DFT results

r2SCAN run on Mo6Fe7 (R-3m), (0001) surface plane finished: surface energy σ = 2.9 J m⁻²
r²SCAN+U+rVV10 run on Ca6MoO8 (Fm-3m), (101) surface plane finished: surface energy σ = 1.5 J m⁻²
r2SCAN run on Sr12Ga14O33 (I-4), (100) surface plane (remark: perhaps lowered by a distortion) finished: surface energy σ = 1.2 J m⁻²
r2SCAN run on Bi2Pt2O7 pyrochlore, (110) surface plane finished: surface energy σ = 1.1 J m⁻²
r2SCAN run on PbMg16Ti7O32 (C2), (10-1) surface plane (remark: perhaps lowered by a distortion) finished: surface energy σ = 1.9 J m⁻²
r2SCAN run on ScReAl (Imma), (013) surface plane finished: surface energy σ = 2.0 J m⁻²
r²SCAN+rVV10 run on Zr5S2 (C2/c), (30-1) surface plane finished: surface energy σ = 1.8 J m⁻²
r2SCAN run on Y4Si3 (I-43d), (310) surface plane finished: surface energy σ = 1.4 J m⁻²
r2SCAN run on AgCuZnSnTe4 (I-4), (100) surface plane finished: surface energy σ = 0.5 J m⁻²
r2SCAN run on TiFe2Co5 (Pbam), (031) surface plane finished: surface energy σ = 2.5 J m⁻²
r²SCAN+rVV10 run on LaAsO4 (P2_1/c), (001) surface plane finished: surface energy σ = 0.8 J m⁻²
r2SCAN run on Ir3Si2 (P-3m1), (0001) surface finished: surface energy σ = 2.2 J m⁻²